Computed values

## tetragonal hafnium(IV) silicate (space group I4_1/amd, no. 141), Hf vacancy neighboring a Ti-on-Hf substitution
PBE0 results
remark: the host may rearrange around Ti_Hf–v_Hf(+2); the host may rearrange around v_Hf(+2)
pair binding energy (energy cost of separating the pair) for Ti(Hf)^× + V(Hf)^•• → (Ti(Hf)–V(Hf))^••: 0.71 eV

## low quartz (silicon(IV) oxide), O vacancy neighboring a C-on-Si substitution
DFT-r2SCAN results
remark: C_Si–v_O(0) may not be converged; C_Si–v_O(0) has rearranged away from the named sites
pair binding energy (energy cost of separating the pair) for C(Si)^× + V(O)^× → (C(Si)–V(O))^×: 0.74 eV

## diamond cubic Si (space group Fd-3m), Al on Si's site next to interstitial Li
DFT-HSE06 results
pair binding energy (energy cost of separating the pair) for Fermi energy at the valence band edge: 0.55 eV
pair binding energy (energy cost of separating the pair) for Fermi energy at mid-gap: 0.55 eV
pair binding energy (energy cost of separating the pair) for Fermi energy at the conduction band edge: 0.55 eV
pair binding energy (energy cost of separating the pair) for neutral pair from neutral constituents: 1.69 eV

## HfO2 (space group Pca21), F on O's site next to La on Hf's site
DFT-HSE06 results
pair binding energy (energy cost of separating the pair) for F(O)^• + La(Hf)^× → (F(O)–La(Hf))^•: 0.23 eV
pair binding energy (energy cost of separating the pair) for F(O)^• + La(Hf)′ → (F(O)–La(Hf))^×: 0.37 eV
pair binding energy (energy cost of separating the pair) for F(O)′ + La(Hf)′ → (F(O)–La(Hf))′′: 0.35 eV

## baddeleyite (zirconium(IV) oxide), F-on-O substitution neighboring an Al-on-Zr substitution
PBE0 results
pair binding energy (energy cost of separating the pair) for Al(Zr)^× + F(O)^• → (Al(Zr)–F(O))^•: 0.18 eV
pair binding energy (energy cost of separating the pair) for Al(Zr)′ + F(O)^• → (Al(Zr)–F(O))^×: 0.65 eV

## beta-gallium sesquioxide (space group C2/m, no. 12), Sn-on-Ga substitution neighboring a Hf-on-Ga substitution
DFT-HSE06 results
pair binding energy (energy cost of separating the pair) for Fermi level at the host's own trapped hole's level: -0.43 eV
pair binding energy (energy cost of separating the pair) for Fermi energy at mid-gap: -0.43 eV
pair binding energy (energy cost of separating the pair) for Fermi energy at the conduction band edge: -0.43 eV
pair binding energy (energy cost of separating the pair) for neutral pair from neutral constituents: -0.43 eV

## bixbyite scandium sesquioxide, Sc vacancy neighboring a Mg-on-Sc substitution
DFT-HSE06 results
remark: Mg_Sc–v_Sc(+2) can rearrange into a lower defect; the host may rearrange around Mg_Sc–v_Sc(+2); the host may rearrange around v_Sc(+2); a lower state of v_Sc(+2) may be missing
pair binding energy (energy cost of separating the pair) for Mg(Sc)^× + V(Sc)^•• → (Mg(Sc)–V(Sc))^••: 0.65 eV

## periclase (magnesium monoxide), interstitial H neighboring an Al-on-Mg substitution
PBE0 results
pair binding energy (energy cost of separating the pair) for Al(Mg)^• + H(i)^• → (Al(Mg)–H(i))^••: -0.32 eV
pair binding energy (energy cost of separating the pair) for Al(Mg)^• + H(i)′ → (Al(Mg)–H(i))^×: 0.71 eV